Simulation summary

DFT (r2SCAN) predicts that InAs (indium arsenide) (F4̄3m) (under a constant hydrostatic pressure of 4 GPa, in tension along [100], other stresses relaxed, stress and strain counted from the hydrostatic state) (remark: past the first instability in r2SCAN) has a frequency of the softest non-translational phonon mode in a small supercell under 22.5% tensile strain (negative values denote imaginary modes) of 0.95 THz, a frequency of the softest non-translational phonon mode in a small supercell under 25% tensile strain (negative values denote imaginary modes) of 0.80 THz and a frequency of the softest non-translational phonon mode in a small supercell under 27.5% tensile strain (negative values denote imaginary modes) of 0.76 THz.
HSE06 at r2SCAN's lattice gives Mg on Si's site next to a vacancy of C in 4H-SiC (P63mc) (4H polytype, charge -2, Cs symmetry, local vibrational mode: the highest of 3, mostly of atoms other than the defect's Mg, in a phonon gap) (remark: its lab check passed, but had no case like this) a ν_harm of 702 1/cm.
hybrid DFT (HSE06) gives Ge/Ce co-doped tetragonal Hf₀.₅Zr₀.₅O₂ (P42/nmc) with 3.12% Ge and 3.12% Ce on the cation sites (stress-free, one quasi-random Hf15Zr15GeCeO64 cell) (remark: not checked against measurements) a direction-averaged optical permittivity of 4.61.
r2SCAN+rVV10 predicts that the reaction O-H* + InMe2(OiPr) → O-InMe(OiPr)* + CH4 (first ligand exchange) on hydroxylated cubic bixbyite In₂O₃(111) with 3.4 bridging OH groups per nm² (1.78 nm² cell) has a ZPE(TS) − ZPE(adsorbed state) of -0.14 eV, a zero-point energy correction to the transition-state energy relative to the separated reactants of -0.07 eV, a zero-point vibrational contribution to ΔE_ads in the pre-reaction state of 0.07 eV and a zero-point energy correction to the reaction energy from the separated reactants to the separated products of 0.00 eV.
rev-vdW-DF2//r2SCAN+rVV10 gives the etch step (*Ge)(*Si)GeF2 + F2(g) → (*Ge)GeF3 + *SiF (F2 breaking the Ge-Si back bond; once the site has reacted with 1 F2) on F-terminated Si₀.₅Ge₀.₅(100)-(2×1) with one F per dimer atom (at the Ge that starts bonded to F at 1.72, F at 1.78, Si at 2.40 and Ge at 2.43 Å, whose 2.40 Å bond breaks, 1.22 nm² cell) (remark: not checked against measurements; a ligand bridges two atoms, which the equation doesn't show; one random arrangement of the alloy; other bonds change too) a reaction energy ΔE_r (product relative to isolated reactants) of -5.58 eV.
r2SCAN molecular dynamics gives the recoil ejection of H from the surface of a-HfO₂ dosed with 10.0 HF per nm², starting from the bare surface (kick along the outward normal to the H atom, which has 1 H-F bond to the surface and lies 2.12 Å below the highest atom, 1.19 nm² cell at 0 K, one trajectory after a recoil of 7.709 eV) (remark: a learned potential made the glass) a max. H restoring force of 5.08 eV/Å, a height of the H atom above its initial position when the force peaks of 1.33 angstrom, a polar ejection angle θ as the H clears the surface of 68 degrees, an in-plane E_k of the H recoil as it escapes the surface of 1.14 eV, an E_kin of the slab at the instant the ejected H clears the surface of 0.45 eV and a displacement of the most displaced slab atom as the hydrogen atom clears the surface of 0.27 angstrom.
HISS + one-dimensional multiphonon theory with HSE06 coupling gives a Ni atom occupying a Hf lattice site in HfO₄Si (I4₁/amd) (net spin 3 μB at charge -1 and 2 μB at charge -2) (remark: a real capture probably passes through an excited state; other routes probably dominate; such values missed their lab check badly, and real capture can be far faster) a direct multiphonon-emission cross section for valence-band hole capture at 300 K, q = -2 of 2.2e-20 cm².
harmonic transition-state theory on r2SCAN+rVV10//rev-vdW-DF2 gives the reaction Ru(acac)2(CO)₂* → Ru(acac)(CO)₂* + acac* on Ru(0001) precovered with 3.8 NH per nm² (1.59 nm² cell, acac: acetylacetonate) (remark: the same calculation in rev-vdW-DF2 missed its lab check on clean surfaces' barriers; DFT didn't follow the whole path; may be too fast, as any rise to the separated fragments isn't counted) a lg(k_fwd/s⁻¹) at 200 °C of 5.4, a lg(k_fwd/s⁻¹) at 300 °C of 6.8 and a lg(k_fwd/s⁻¹) at 400 °C of 7.8.
rev-vdW-DF2//r2SCAN+rVV10 predicts that α-quartz SiO2(10-10) with 7.6 vicinal silanols per nm², after replacing 5.3 OH per nm² by F (1.31 nm² cell) has a vacuum potential energy step change from the unmodified surface, relative to the deep-slab potential of 0.43 eV.
r2SCAN+rVV10 predicts that vacancy-compensated Ga-doped Pca2₁ Hf₀.₅Zr₀.₅O₂, Ga on 12.5% of cation sites and vacancies on 3.12% of O sites ((001) film at 0% biaxial strain, one quasi-random Hf14Zr14Ga4O62 cell) has a mean bond distance of Zr to its bonded neighbours of 2.129 angstrom.
hybrid DFT (HSE06) gives Rh on Ba's site in tetragonal BaTiO3 (P4mm) (remark: the perfect host is probably unstable at 0 K) a nearest-neighbour distance d_NN of Rh (neighbour: O), charge 0 of 1.98 angstrom, an off-centre displacement of the Rh atom at charge 0 of 1.43 angstrom, a nearest-neighbour distance d_NN of Rh (neighbour: O), charge -1 of 2.06 angstrom and an off-centre displacement of the Rh atom at charge -1 of 1.68 angstrom.
PBEsol on HSE06 geometries gives a Pt atom occupying a Hf lattice site in HfZrO₄ (hafnium zirconium oxide) (Pc) (polar orthorhombic phase, Hf and Zr in alternate (001) planes, charge +1, spin 1/2, about C1 symmetry, nucleus: Zr with 7 O at 2.01 to 2.38 Å, 2.38 Å from the atom with the most spin) a spin density integrated over the atom's Voronoi cell of -0.005 electrons.